Calculated properties

* gaseous Ru(CO)(PMe3), name: carbonyl(trimethylphosphine)ruthenium: ωB97M-V//ωB97X-D3(BJ) (remark: not checked against measurements; unsure, as CCSD(T) disagrees; a ground state's spin is unsure) vertical ionization energy 5.93 eV, adiabatic ionization energy 5.69 eV
* gaseous Y(vinyl)3, name: trivinylyttrium: PBE0-D3(BJ)//ωB97X-D3(BJ) (remark: not checked against measurements) vertical ionization energy 8.40 eV, adiabatic ionization energy (the cation is rearranged) 4.82 eV, adiabatic electron affinity 0.40 eV, anion vertical detachment energy 0.81 eV
* gaseous CoCp(chd), name: (1,3-cyclohexadiene)(cyclopentadienyl)cobalt: PBE0-D3(BJ)//ωB97X-D3(BJ) (remark: not checked against measurements; the double hybrid and the other functionals disagree) vertical ionization energy 6.54 eV, adiabatic ionization energy 6.19 eV, adiabatic electron affinity 0.07 eV, anion vertical detachment energy 0.41 eV
* gaseous SnH3(OSiMe3), name: trihydrido(trimethylsiloxo)tin: CCSD(T)//ωB97X-D3(BJ) (remark: not checked against measurements) vertical ionization energy 9.92 eV, adiabatic ionization energy 8.96 eV, adiabatic electron affinity 0.13 eV, anion vertical detachment energy 1.88 eV
* gaseous CoCp(CO)(NCMe), name: (acetonitrile)(carbonyl)(cyclopentadienyl)cobalt: r2SCAN-D4//ωB97X-D3(BJ) (remark: not checked against measurements; the double hybrid and the other functionals disagree; a ground state's spin is unsure) vertical ionization energy 5.97 eV, adiabatic ionization energy 5.92 eV
* gaseous Mo(CO)5(thf), name: pentacarbonyl(tetrahydrofuran)molybdenum: ωB97M-V//ωB97X-D3(BJ) (remark: not checked against measurements) vertical ionization energy 7.25 eV, vertical electron affinity 0.19 eV, adiabatic electron affinity (the anion is in loosely held pieces) 0.96 eV, anion vertical detachment energy (the anion is in loosely held pieces) 2.17 eV
* gaseous SeH(NEt2), name: (diethylamido)hydridoselenium: CCSD(T)//ωB97X-D3(BJ) (remark: not checked against measurements) vertical ionization energy 8.87 eV, adiabatic electron affinity (the anion is in loosely held pieces) 0.50 eV, anion vertical detachment energy (the anion is in loosely held pieces) 2.55 eV
* gaseous ZnH(NHtBu), name: (tert-butylamido)hydridozinc: CCSD(T)//ωB97X-D3(BJ) (remark: not checked against measurements) vertical ionization energy 8.13 eV, adiabatic ionization energy 7.94 eV
* gaseous TaF4(NCO), name: tetrafluoro(isocyanato)tantalum: CCSD(T)//ωB97X-D3(BJ) (remark: not checked against measurements) vertical ionization energy 12.31 eV, adiabatic ionization energy 10.91 eV, vertical electron affinity 0.91 eV, adiabatic electron affinity 1.49 eV, anion vertical detachment energy 2.66 eV
* gaseous Ti(OMe)4(NHMe2), name: (dimethylamine)tetramethoxotitanium: PBE0-D3(BJ)//ωB97X-D3(BJ) (remark: not checked against measurements) vertical ionization energy 8.68 eV, adiabatic electron affinity 0.31 eV, anion vertical detachment energy 0.94 eV
* gaseous Ru(vtms)(CO)3, name: tricarbonyl(vinyltrimethylsilane)ruthenium: r2SCAN-D4//ωB97X-D3(BJ) (remark: not checked against measurements) vertical ionization energy 7.69 eV, adiabatic ionization energy 7.19 eV, vertical electron affinity 0.53 eV, adiabatic electron affinity (the anion is rearranged) 1.90 eV, anion vertical detachment energy (the anion is rearranged) 2.43 eV
* gaseous MnBr3, name: manganese tribromide: r2SCAN-D4//ωB97X-D3(BJ) (remark: not checked against measurements; this method's vertical and adiabatic electronic energies are in an impossible order, so at least one is poor) vertical ionization energy 9.75 eV, adiabatic ionization energy (the cation is rearranged) 9.96 eV